Calculated properties

Calculations on Co6Fe5Ge (space group No. 71) with PET-OMat-S (machine-learned potential) yield a ΔEf of -0.09 eV/atom.